Computed values

c-zirconium(IV) nitride / hybrid DFT (HSE06) / calculated smallest direct gap 1.56 eV [observed: band gap = 1.6 eV (cubic Th3P4 type, direct; spectroscopy combined with theory, soft X-ray spectroscopy)]
Cd2PF in I41/amd / r2SCAN+rVV10 / volume 17.8 Å^3/atom
monoclinic AgScMoO₅ in No. 14 / DFT (r2SCAN) / magnetic moment 0.00 Bohr magnetons per atom
tetragonal lithium perrhenate in No. 136 / hybrid DFT (HSE06) / calculated smallest direct gap 5.94 eV
TiHS in P-6m2 / DFT (r2SCAN) / Allen-Dynes logarithmic average frequency ωln calculated with the r2SCAN functional 26.6 meV / intrinsic London penetration depth calculated with r²SCAN 50 nm / intrinsic coherence length ξ0 from r²SCAN 29 nm / r2SCAN superconducting gap anisotropy on the Fermi surface 66 % / twice the first moment of the Eliashberg function α²F(ω) in r2SCAN 1520 meV²
BiGaCl6 in Cm, (010) surface / r2SCAN+rVV10 / E_vac − E_VBM 8.09 eV
rhombohedral Cu₂WReO₆ in No. 148 / r2SCAN+U / magnetic moment 0.00 Bohr magnetons per atom
orthorhombic Ga₇Ge₂ in No. 51 / DFT (r2SCAN) / mass per unit volume 6.12 g/cm3 / E_compound − E_competing phases 121 meV per atom / cohesion energy 2.95 eV per atom / DOS at EF 0.30 per eV per atom